Crystal; Space group; Case; Functional; Remark; RPA energy release (−ΔE) for the N₂ uptake reaction [eV per molecule]
NbGe2; P6222; reaction: uptake_N2; the RPA on a reaction (on r²SCAN's orbitals); -; 2.61
tetragonal PtYGe; I4₁md, no. 109; -; the RPA on a reaction (on r²SCAN's orbitals, with some energies from r²SCAN); from its rivals; 2.58
cubic HgSr; Pm3̄m, no. 221; reaction: uptake_N2; the RPA on a reaction (on r²SCAN's orbitals); -; 1.28
NbGeAs; P4/nmm; reaction: uptake_N2; the RPA on a reaction (on r²SCAN's orbitals, with some energies from r²SCAN); from its rivals; 1.91
monoclinic niobium diarsenide; C2/m, no. 12; reaction: uptake_N2; the RPA on a reaction (on r²SCAN's orbitals); -; 1.07